Computed values

According to GGA-PBEsol, Ca2RuIrO6 [C2/m] (remark: doubtful) has an E$_{f}$ of -1.8 eV/atom.
According to GGA-PBEsol, ZrPdCuIn [F-43m] has an E$_{f}$ of -0.5 eV/atom.